First-principles data

cubic BAs [F-43m], Cl interstitial, charge state +1, free-carrier scattering neglected, defect concentration 1 × 10²⁰ cm⁻³, T = 300 K, RTA by PBEsol (partly with r2SCAN force constants) + T-matrix and Boltzmann transport (remark: the same calculation in r2SCAN missed its lab check on dopants that give free carriers; from a small supercell, whose images affect the defect strongly; rough, as an atom is too loosely held to be harmonic) → phonon frequency (below which 50% of the heat is carried) 3.0 THz, phonon mean free path (below which 50% of the heat is carried) 290 nm